First-principles data

At the DFT-PBEsol level, a film with its surfaces parallel to the (001) planes of cerium monotelluride (about 12 Å thick) shows a unit cell dimension a of 4.407 Å, a mean distance to the closest neighbouring atom of 3.087 Å and a vertical height h between the lowest and highest atoms of 9.865 Å.
At the rev-vdW-DF2 level, cubic Sn5C3 (P-43m) shows an average DOS within approximately ±0.4 eV of the Fermi level of 0.247 states/eV per atom.
According to DFT-PBEsol, the (110) surface of B2 CoFe (11.9 Å film) has a net magnetization of 2.23 μ_B/atom.
At the DFT-PBE level, Ge4CoSi11 (Cm) (middle pair) (remark: doubtful: it includes the strain energy of another functional's geometry) shows a pairwise interaction energy ΔE_int (positive = repulsive) of -0.539 eV.
According to PW91, a neutral Sn interstitial in Sn4S7Te (R3m) (24-atom cell, from the pure elements) (remark: doubtful: it includes the strain energy of another functional's geometry) has an E_form of 0.30 eV.
According to DFT-PBEsol, a neutral oxygen vacancy (VO) (site 4 of 8) in monoclinic ordered Mg0.5Zn0.5Al2O4 (Cm) (28-atom cell) has a calculated maximum gap around the Fermi energy of 2.464 eV and a calculated highest occupied to lowest unoccupied eigenvalue gap of 2.464 eV.
According to DFT-PBEsol, a neutral arsenic antisite on the aluminum site (AsAl) (next to 3 As and 1 P) in trigonal GaAl2PAs2 (P3m1) (24-atom cell, from the pure elements) has an E_form of 2.26 eV.
According to DFT-r2SCAN, a neutral nitrogen vacancy (VN) (site 4 of 4) in trigonal CrMoN2 (P3m1) (32-atom cell, from the pure elements) (remark: doubtful: it includes the strain energy of another functional's geometry) has an E_form of 1.42 eV.